Calculated properties

[HSE06 hybrid DFT] Si substitutional at the W site of freestanding single-layer 2H-WS2 (remark: such sites, shapes and spins missed their lab check): distance from the Si atom to its nearest neighbour, S (charge -1) = 2.22 Å, Bader charge of the Si atom (charge -1) = 2.41 e, net spin moment (charge -2) = 0.0 μB, distance from the Si atom to its nearest neighbour, S (charge -2) = 2.31 Å, Bader charge of the Si atom (charge -2) = 2.44 e